DFT results

indium-doped zinc blende Al0.83Sc0.17N, 4.17 at.% on the cation sublattice, zero pressure, one Al38Sc8In2N48 SQS by r²SCAN+rVV10 => volume per cation 22.37 Å^3
unimolecular decomposition of OsO3F(g) to OsO3(g) and F(g) by r²SCAN-D4//ωB97X-D3(BJ) (remark: not checked against measurements) => bond cleavage energy at 0 K 3.10 eV
clean TiN(100), MoO2Br2 adsorbed on a full inhibitor layer of bis(dimethylamino)dimethylsilane (bound by SiMe2(NMe2)2 → SiC4H12N* + C2H6N*; 1.1 per nm²), 1.78 nm² supercell by transition-state theory on r²SCAN+rVV10 (remark: not checked against measurements; with estimated vibrations) => activation energy of non-dissociative desorption at 400 °C (Arrhenius) 4.02 eV, log10 of the frequency factor for molecular desorption in s⁻¹ at 400 °C 19.1, log10 of the rate coefficient for molecular desorption in s⁻¹ at 250 °C -19.7, log10 of the rate coefficient for molecular desorption in s⁻¹ at 400 °C -11.1, log10 of the rate coefficient for molecular desorption in s⁻¹ at 550 °C -5.6
an adlayer of atomic Cl on Si-terminated NiSi2(111), 1.15 nm² cell by rev-vdW-DF2 (remark: not checked against measurements) => E_form per adsorbate (mean, 0.9 nm⁻², Cl2(g) reference) -2.16 eV, E_form per adsorbate (mean, 3.5 nm⁻², Cl2(g) reference) -2.10 eV, E_form per adsorbate (mean, 5.2 nm⁻², Cl2(g) reference) -2.05 eV, E_form per adsorbate (mean, 7.8 nm⁻², Cl2(g) reference) -2.01 eV
gas-phase reaction [ZnCl(SH)]2 → 2 ZnCl(SH) by a collision-limit estimate on r²SCAN-D4//PBE0-D3(BJ) (remark: not checked against measurements) => maximum possible log10 k∞ at 200 °C, k∞ in s⁻¹ 7.2, maximum possible log10 k∞ at 300 °C, k∞ in s⁻¹ 9.2, maximum possible log10 k∞ at 400 °C, k∞ in s⁻¹ 10.6
one Mg atom on free-standing monolayer InSe with one Se vacancy in the upper face by rev-vdW-DF2 on r²SCAN+rVV10 geometries (remark: not checked against measurements; leaving the opening costs more; a lower state that displaces an atom of the sheet isn't counted) => barrier to cross the sheet from its most stable binding site 1.07 eV
intralayer interstitial O in free-standing monolayer MoSe2 (2H phase) by rev-vdW-DF2 (remark: not checked against measurements) => binding energy of the free neutral atom to the sheet (positive if bound) 3.15 eV
IGZO (InGaZnO4) in P2/m, no. 10, Hf_In–V_Ga complex, ordered cation sublattice, most stable configuration taken separately for each charge state by hybrid DFT (HSE06) (remark: not checked against measurements) => transition level ε(-/2-) measured from the VBM 1.44 eV, pressure coefficient of the (-1/-2) charge transition level with respect to the valence band edge -4 meV/GPa, pressure coefficient of the (-1/-2) transition level relative to the conduction band, as depth below the CBM 27 meV/GPa
Ru(0001) with a quarter monolayer of atomic oxygen adsorbed at hcp hollows in a (2×2) arrangement, Si atom (bonded to N and 3 C) of intact adsorbed trimethyl(pyrrolidino)silane, surface coverage 0.99 nm⁻² by PBEsol ΔSCF on r²SCAN+rVV10 geometries (remark: not checked against measurements; the hole is probably overscreened in this small cell) => core-level Si 2p3/2 binding-energy shift (relative to Si bonded to N and 3 C in gaseous SiMe3(NC4H8), after adding the adsorbate-free surface's work function) 0.06 eV
gas-phase electron-impact dissociative ionization Mo(OH) + e⁻ → OH⁺ + Mo + 2e⁻ by r²SCAN-D4//ωB97X-D3(BJ) (remark: not checked against measurements) => thermodynamic energy threshold E_thr at 0 K 16.53 eV
the gas-phase dissociative ionization e⁻ + GaMe(OSiMe3) → GaMe + OSiMe3⁺ (rearranged) + 2 e⁻ by ωB97M-V//ωB97X-D3(BJ) (remark: not checked against measurements) => thermodynamic energy threshold E_thr at 0 K 8.96 eV
EtCOOH adsorbed on amorphous Si2N2O with 1.7 NH2, 3.4 OH and 3.4 NH per nm², intact molecule, surface coverage 0.85 nm^-2 by r²SCAN+rVV10 (remark: one small patch, and a learned potential made the glass; the surface is metastable, as it has a lower form) => adsorbate net charge from Bader analysis -0.06 e, adsorption-induced change in vacuum level, ΔE_vac -0.06 eV
pristine W(110), reaction [C6H5N]H* + Ta(NtBu)(NMe2)3 → [C6H5N]Ta(NtBu)(NMe2)2* + HNMe2 (Ta(NtBu)(NMe2)3 = (tert-butylimido)tris(dimethylamido)tantalum) at a full inhibitor layer of aniline (bound by aniline → C6H6N* + ½ H2; 2.0 per nm²), 1.48 nm² supercell by optB88-vdW//r²SCAN+rVV10 (remark: not checked against measurements) => energy of the transition state with respect to the separated reactants -0.30 eV, activation barrier from the adsorbed state 0.96 eV, reaction energy to the adsorbed products, relative to the separated reactants -1.54 eV, ΔE_rxn (separated reactants → separated products) -1.10 eV
gas-phase reaction SiF3CH3 → CH3 + SiF3 by ωB97M-V//PBE0-D3(BJ) => ΔH_rxn at 298 K 435.6 kJ mol⁻¹
bare α-Al2O3(0001), C atom (bonded to 3 H and C; one of 2 alike) of intact adsorbed iPrOH, coverage 0.73 per nm² by r²SCAN ΔSCF on r²SCAN+rVV10 geometries (remark: not checked against measurements) => core-level C 1s binding-energy shift (relative to C bonded to 3 H and C in gaseous iPrOH) -0.30 eV, initial-state part of the C 1s shift (relative to C bonded to 3 H and C in gaseous iPrOH) 0.61 eV, final-state (screening) part of the C 1s shift (relative to C bonded to 3 H and C in gaseous iPrOH) -0.91 eV
dissociation of Al(CH3CH(CH2)CH3)2(Me-amd)* into Al(CH3CH(CH2)CH3)(Me-amd)* and CH3CH(CH2)CH3* on Al/Sc-terminated Al3Sc(111), Me-amd: N,N'-dimethylacetamidinate by RPBE//rev-vdW-DF2 (remark: the reactant is unbound in this method, so this means little) => energy barrier for the surface reaction from the adsorbed initial state 0.96 eV
amorphous In-Zn-O with In:Zn = 1:2, O atom (bonded to 1 In and 3 Zn; 3.46 Å from the defect) at an O vacancy holding one H (charge -1; as H on metal; the missing O was bonded to 2 In and 2 Zn; nearest metals Zn at 1.9 Å, Zn at 2.0 Å, In at 2.2 Å, In at 2.4 Å and Zn at 3.3 Å) by LAK on r²SCAN geometries (remark: such values missed their lab check; a learned potential made the glass; it may ionize in a larger cell; metals trap two of the electrons, and in HSE06 such forms are almost never as stable as charge +1; the sign means little, as η is near 1) => ¹⁷O quadrupole coupling constant (C_Q) 1.51 MHz
an isolated pair of neutral Nb atoms, lowest electronic state found, head-on collision, by centre-of-mass energy by scalar-relativistic PBE0 (remark: not checked against measurements) => apsis of the collision at 1000 eV 0.661 angstrom, apsis of the collision at 3000 eV 0.4703 angstrom
amorphous In-Ga-Zn oxide (In:Ga:Zn = 3:1:2), In atom (bonded to 5 O; 3.68 Å from the defect) at an O vacancy (charge 0; the missing O was bonded to 4 In; nearest metals In at 1.7 Å, In at 2.1 Å, In at 2.2 Å, In at 2.4 Å and Ga at 3.4 Å) by LAK on r²SCAN geometries (remark: such values missed their lab check, which had only other elements; a learned potential made the glass; includes a lasting rearrangement of the glass) => ¹¹⁵In NMR quadrupolar coupling parameter C_Q 131 MHz
bare RuAl(110), surface Ru atom (bonded to 6 Al and 4 Ru, and to Cl of the adsorbate; 0.2 Å above the adsorbate-free surface's top heavy atom; one of 4 alike) beside intact adsorbed WCl5, coverage 1.00 per nm² by r²SCAN ΔSCF on r²SCAN+rVV10 geometries (remark: its lab check passed, but had no case like this; at best metastable, as a reacted form is lower) => Ru 3d5/2 BE shift from the substrate line (initial-state part only) 0.52 eV
wurtzite GaN alloyed with La at 16.7% of the cation sites, (0001) epitaxial film, -1% biaxial strain, alloy modeled by one Ga40La8N48 SQS by DFT (PBEsol) (remark: the same calculation in HSE06 missed its lab check) => calculated bandgap energy (counting any defect levels) 1.24 eV
anatase TiO2:Al,Sb (1 Al and 1 Sb at Ti sites, 8-formula-unit cell), lowest-energy arrangement identified, zero stress, space group P-42m, ideal anatase setting with a ≤ b, monodomain, clamped (constant-strain) response at 0 K by DFT (PBEsol) (remark: the same calculation in r2SCAN+rVV10 missed its lab check) => b-axis large-signal dielectric constant κ for a ±1 MV/cm field swing 40.0, ΔPb from 0 to 1 MV/cm (E ∥ b) 3.45 μC cm⁻², energy storage density at 1 MV/cm along b 1.72 J/cm³
bare Pt(111), reaction [C4H9S]* + HfCl4 → Cl* + [C4H9S]HfCl3 at a full inhibitor layer of butanethiol (bound by BuSH → C4H9S* + ½ H2; 5.4 per nm²), 1.67 nm² cell by optB88-vdW//r²SCAN+rVV10 (remark: not checked against measurements; from a constrained structure, not a true saddle; the products lie above the transition state) => energy of the transition state with respect to the separated reactants 1.60 eV
unimolecular decomposition of WO2I2(g) to WOI2(g) and O(g) by ωB97M-V//ωB97X-D3(BJ) (remark: not checked against measurements) => bond cleavage energy at 0 K 6.75 eV